Task: estimate the DFT-r2SCAN result for tetragonal HfTiMnAu (space group P4mm) (remark: without LO-TO splitting).
Answer: highest optical phonon frequency at Γ 299 cm-1

Q: What does DFT-HSE06 give for zinc blende SiGe (space group F-43m) (+3.6% uniaxial strain along [001])?
A: The lowest zone-center optical phonon frequency (negative if imaginary) is 413.1 cm-1.

Task: estimate the DFT-PBEsol result for orthorhombic Ca2IrCuN2 (space group Pmmm) (remark: without LO-TO splitting).
Answer: highest optical phonon frequency at Γ 949 cm-1

Task: estimate the DFT (LDA) result for cubic TiPdCuIn (space group F-43m).
Answer: average volume per atom 15.0 Å3/atom